compound, symmetry, system, theory, remark, result
O3 on the fluorinated β-Ga2O3(010) surface carrying 2.9 terminal and 8.7 bridging F atoms per nm², -, "molecular adsorption, coverage 0.73 nm⁻²", r²SCAN+rVV10, "the surface is metastable, as it has a lower form", surface deformation energy 0.18 eV; E_def(adsorbate) 0.08 eV; adsorbate-surface interaction energy E_int at the adsorbed geometry -1.11 eV; nonlocal correlation contribution to the adsorption energy (dispersion) -0.16 eV; ΔZPE_ads 0.05 eV; top harmonic vibrational wavenumber of the adsorbate 1363 cm-1
inward H diffusion at stepped Ru(10-15), -, "H coverage 1.0 atoms/nm², from the most stable surface site to the most stable subsurface site up to 2.15 Å deep, tunneling neglected", r²SCAN+rVV10 + harmonic transition-state theory on rescaled rev-vdW-DF2 geometries and vibrations, -, base-10 logarithm of the rate constant in s⁻¹ at 200 °C -1.6; base-10 logarithm of the rate constant in s⁻¹ at 300 °C 0.9; base-10 logarithm of the rate constant in s⁻¹ at 400 °C 2.7
"hydroxylated α-cristobalite SiO2(101) with 4.9 single silanols per nm², after adsorption of 1.2 HF per nm²", -, "reaction HF(g) → HF(surface, split or whole), surface area of 1.63 nm² per cell", RPA@PBEsol//r²SCAN+rVV10, not checked against measurements, mean reaction energy between zero coverage and this coverage -0.93 eV
the gas-phase oxidative addition RhCl(CO) + HCl → RhHCl2(CO), -, -, ωB97M-V//ωB97X-D3(BJ), this method missed its lab check on activation energies, "Δ‡H at 298 K (triplet PES, referenced to separated reactants) 52.2 kJ/mol"
elementary step CHCHCHCHC(CH)O* + * → CHCHCHCHC(C)O* + H* on Ir(211), -, -, r²SCAN+rVV10//rev-vdW-DF2, the same calculation in rev-vdW-DF2 missed its lab check, activation barrier relative to the adsorbed reactant 1.07 eV
aqueous [Zn(C6H6O7)(H2O)3], -, "octahedral, singlet, ligand bound by 1 alcohol OH and 2 carboxyl O, protonated at carboxyl O and coordinated alcohol O; ligand, in any protonation state: citrate", ωB97M-V/SMD//B3LYP-D4 with no outer waters, -, HOMO energy -9.923 eV; LUMO level (possibly a diffuse orbital) 0.419 eV; implicit-solvent free energy of solvation -294.7 kJ/mol; total dipole moment 22.27 D
"Si0.5Ge0.5(100) fully covered by OH–Si–Ge–H dimers, with the adsorbates on alternating sides of the row", -, "etch step (*Ge)2(*GeH)Si(OH) + HF(g) + HF(g) → (*Ge)2(*GeH)SiF + HF(g) + H2O(g) (HF replacing OH, with a second HF as the proton's relay), site: Si, initial bonds: O 1.66 Å, Ge 2.39 Å, Ge 2.39 Å, Ge 2.46 Å, bond broken: 1.66 Å, cell area: 1.22 nm²", transition-state theory on HSE06-D3(BJ)//r²SCAN+rVV10, r2SCAN+rVV10 missed its lab check on barriers; one random arrangement of the alloy, log10(k/s⁻¹) for barrier crossing from the adsorbed state at 25 °C -3.2; log10(k/s⁻¹) for barrier crossing from the adsorbed state at 250 °C 3.2; log10(k/s⁻¹) for barrier crossing from the adsorbed state at 600 °C 6.5
"bare ruthenium(0001) versus amorphous HfO2, OH coverage 6.7 nm⁻²", -, "initial uptake of tetrakis(tert-butoxo)hafnium after the inhibitor trimethoxy(propyl)silane (100 Pa; a full layer wherever it stays), precursor gas at 10 Pa", transition-state theory on r²SCAN+rVV10 (no better than guessing on published processes), "this method missed its lab check on sticking probabilities; first steps on ideal surfaces, not a film's selectivity; one patch of a glass that a learned potential made; this approach missed its lab check on selectivity; uptake on Ru(0001) may be too high", orders of magnitude by which uptake on Ru(0001) is faster than on HfO2 at 150 °C 25.6
SiH2Cl2 adsorbed on Ni-terminated δ-Ni2Si(100) (axes b < a < c), -, -, rev-vdW-DF2, this method missed its lab check on binding energies, Gibbs free energy change on adsorption (harmonic) at 200 °C and 10 Pa -0.62 eV; Gibbs free energy change on adsorption (harmonic) at 300 °C and 10 Pa -0.36 eV; Gibbs free energy change on adsorption (harmonic) at 400 °C and 10 Pa -0.11 eV
the aqueous equilibrium [La(H2PO4)(H2O)8]²⁺ ⇌ [La(HPO4)(H2O)8]⁺ + H⁺, -, "ligand, in any protonation state: phosphate", LC-ωPBE-D3(BJ)/SMD//B3LYP-D4 with no outer waters and a literature proton hydration energy, the same calculation in ωB97M-V/SMD missed its lab check; the method's mean absolute error on like measurements is 4.1 log units, pK_a at 25 °C 6.5
InGaZnO4, P2/m, "Sn on Ga's site next to interstitial F, with its cations ordered, in its lowest form at each charge", DD-r²SCAN, not checked against measurements, "P_min (q = 0), lowest principal value of the elastic dipole tensor Pij (P > 0 for expansion) 13.4 eV; intermediate eigenvalue of the elastic dipole tensor in charge state 0 (positive for lattice expansion) 18.1 eV; maximum eigenvalue of the elastic dipole tensor Pij for q = 0 (positive = expansive) 19.1 eV"
beta-Si3N4, -, "(H_i–O_i) defect complex, charge 0, spin 1/2, about C1 symmetry, nucleus: Si with 4 N at 1.71 to 1.75 Å, 2.94 Å from the atom with the most spin", r²SCAN on HSE06 geometries, this charge is never the stable one, spin density integrated over the atom's Voronoi cell 0.002 electrons
gas-phase reaction MoO2I → MoO2 + I, -, -, a collision-limit estimate on CCSD(T)//PBE0-D3(BJ) with Lindemann falloff, not checked against measurements; a large T1 diagnostic, log10 of the upper limit to the rate constant in s⁻¹ at 300 °C in 100 Pa of N2 -15.8
"Be-substituted GaN (P63mc, Ga-site dopant fraction 6.25%, dopant concentration 2.7×10²¹ cm⁻³)", -, "neutral dopants on a regular lattice, r2SCAN cell of the dopant-free crystal, SOC off", HSE06 on r²SCAN geometries, not checked against measurements, Fermi level position below the VBM in a rigid-band model of the undoped host with the same number of holes 0.280 eV; rigid-band density of states at the Fermi level of the undoped host at the same hole concentration 1.5e+22 per eV per cm³
cubic BAs, "F-43m, #216", "Ge_As, BTE-RTA, T = 300 K, q = -1, n_def = 1e20 cm⁻³, carrier-phonon scattering not included", r²SCAN + T-matrix and Boltzmann transport, this method missed its lab check on dopants that give free carriers; the change in the bonds probably reaches beyond the atoms calculated, ν at 50% cumulative κL 5.4 THz; mean free path below which phonons carry 50% of the heat 600 nm
wurtzite GaN doped with 33.3% Gd on the cation sites, -, "(0001) film, equibiaxial strain +3%, one SQS realization (Ga32Gd16N48), single polarization domain", DFT-LDA, not checked against measurements, "piezoelectric tensor element e33 2.17 C m⁻²; piezoelectric tensor element e31 -0.51 C m⁻²; piezoelectric tensor element e15 -0.19 C m⁻²; clamped-film piezoelectric coefficient e31,f -1.62 C m⁻²"
aqueous complexation reaction [In(H2O)6]³⁺ + H3SiO4⁻ = [In(H3SiO4)(H2O)5]²⁺ + H2O, -, "ligand, in any protonation state: silicate", ωB97M-V/SMD//B3LYP-D4 with no outer waters, this method missed its lab check; the method's mean absolute error on like measurements is 8.1 log units, log10 of the stability constant at 25 °C 17.2; ΔG° of reaction at 25 °C -98.2 kJ/mol
wurtzite GaN doped with 8.33% B on the cation sites, -, "(0001) film, εxx = εyy = +3%, single SQS cell (Ga44B4N48)", GGA-PBEsol, the same calculation in r2SCAN+rVV10 missed its lab check, "ε∞ perpendicular to c 6.15; ε∞,∥ 6.08"
a-InGaZnO (In:Ga:Zn = 1:3:6), -, "O atom (bonded to 1 Ga and 3 Zn at 1.90 to 2.09 Å), quenched, defect-free, sample ID 3", LAK on r²SCAN geometries, such values missed their lab check; a learned potential made the glass, ¹⁷O quadrupole coupling C_Q (eQV_zz/h) 3.01 MHz
gaseous HfF2Cl, -, name: chlorodifluorohafnium, binary-encounter-Bethe (BEB) theory on Hartree-Fock orbitals with an ωB97M-V threshold, not checked against measurements; Hartree-Fock's electronic state may differ from DFT's, total EI cross section (70 eV) 8.36 Å²; total EI cross section (100 eV) 8.43 Å²; total EI cross section (200 eV) 7.11 Å²; total EI cross section (500 eV) 4.42 Å²; total EI cross section (1000 eV) 2.75 Å²
dipolar dissociation (DD) channel e⁻ + NF2Cl → Cl⁻ + [NF2]⁺ + e⁻ (gas phase), -, -, r²SCAN-D4//ωB97X-D3(BJ), not checked against measurements, thermochemical threshold at 0 K 9.58 eV
a-InGaZnO (In:Ga:Zn = 3:1:1), -, "In atom (neighbours O at 2.03, 2.04, 2.08 and 2.12 Å; nearest metal In at 3.22 Å; 2.35 Å from the defect) at an O vacancy (charge +2; the missing O was bonded to 4 In; nearest metals In at 2.4 Å, Ga at 2.4 Å, In at 2.6 Å, In at 2.7 Å and In at 2.7 Å)", LAK ΔSCF on r²SCAN geometries, "not checked against measurements; a learned potential made the glass; the structure isn't a minimum in HSE06; without the cell's charged background, about 0.2 eV higher per unit of positive charge", indium 3d core-level binding energy minus its mean value in the film without defects 0.76 eV
"tetragonal ZrO2:La,V (P42/nmc, 6.25% La and 6.25% V relative to all cations)", -, "relaxed lattice parameters and positions (zero stress), one Zr28La2V2O64 SQS, no configurational averaging", GGA-PBEsol, the same calculation in r2SCAN+rVV10 missed its lab check, direction-averaged clamped-strain static permittivity 41.1; smallest principal component of the clamped static dielectric tensor 26.5; intermediate principal static dielectric constant (strain-clamped) 46.7; highest principal component of the static clamped-strain permittivity 50.0
the reaction 2 TaI5(g) + 11 Al(CH3)3(g) → Ta2Al(s) + 10 Al(CH3)2I(g) + 13 CH3(g), -, -, CCSD(T) with measured sublimation enthalpies and rev-vdW-DF2's formation energy of the solid, -, enthalpy of reaction at 298 K 16.26 eV
"fluorinated α-Al2O3(0001), with 10.2 F per nm²", -, "reaction Al(C2H5)2* + F* + Zn(C2H5)2(g) → Al(C2H5)3* + ZnF(C2H5)(g) at a top Al atom (originally bonded to 3 F and 3 O), in a rebuilt form of the surface, 1.37 nm² cell", RPBE//r²SCAN+rVV10, "not checked against measurements; a state may be metastable; the starting site has a lower form; the surface has many rebuilt forms, and lower ones may exist", reaction energy of ligand uptake 1.45 eV
"dissociative (e, 2e) ionisation of an isolated Cu(allyl) molecule into allyl⁺ and atomic copper", -, -, B2GP-PLYP-D3(BJ)//ωB97X-D3(BJ), not checked against measurements, thermochemical threshold at 0 K 9.82 eV
OH-terminated amorphous HfO2 (6.7 OH nm⁻²), -, "C atom (bonded to 2 N, and to Hf of the surface) of intact adsorbed 1,3-dimethylimidazol-2-ylidene, surface coverage 0.84 nm⁻²", PBEsol ΔSCF on r²SCAN+rVV10 geometries, "not checked against measurements; one small patch, and a learned potential made the glass", core-level C 1s binding-energy shift (relative to C bonded to 2 N in gaseous IMe) 0.11 eV
single Ir adatom on fcc Co(111), -, -, r²SCAN+rVV10, this method missed its lab check on metal adatoms, energy change on adsorbing an isolated atom on the surface (negative if bound) -6.048 eV
Si_Al point defect in a-Al2O3 sandwiched by Mo(110) contacts, -, "interface #1, 3.1 Å from the electrode's outermost atomic layer, in amorphous Al2O3, CN = 4 (O), 8.9×10¹³/cm²", GGA-PBEsol, one site in one model; only its sign was checked against measurements, Δφbn (positive if EWF rises) -0.29 eV
nitrogen incorporated in place of oxygen in an amorphous In-Zn-O network (In-to-Zn ratio of 1 to 3), -, "oxygen site, original nearest neighbors: Zn 2.02 Å, In 2.11 Å, In 2.11 Å, In 2.45 Å", DD-PBE0, "a learned potential made the glass; not checked against measurements, and a related check on crystals missed; one site in one model", "reaction energy for filling the oxygen vacancy with ½N2 (charge state 0 → -1, Fermi level at the CBM, negative if favorable) 0.55 eV; reaction energy for filling the oxygen vacancy with ½N2 (charge state +2 → -1, Fermi level at the CBM, negative if favorable) 0.88 eV"
Ru at the coincidence interface of Cu(111) with Si-terminated 3C-SiC(111), -, "one solute atom per 0.72 nm², matched at 13:9 surface cells, rotated by 13.9°, SiC strained by -1.4% and -1.4%", RPBE, "not checked against measurements; an idealized interface, with no sites tried inside the SiC", "impurity segregation energy from substitutional solution in bulk copper, energetically most favourable site (negative if bound) -0.91 eV"
gaseous NH2F⁺, -, "doublet, cation of: fluoroamine", ωB97X-D3(BJ), -, harmonic frequency 1 of 6 (lowest to highest) 530 cm-1; harmonic frequency 2 of 6 (lowest to highest) 1268 cm-1; harmonic frequency 3 of 6 (lowest to highest) 1364 cm-1; harmonic frequency 4 of 6 (lowest to highest) 1595 cm-1; harmonic frequency 5 of 6 (lowest to highest) 3342 cm-1; harmonic frequency 6 of 6 (lowest to highest) 3510 cm-1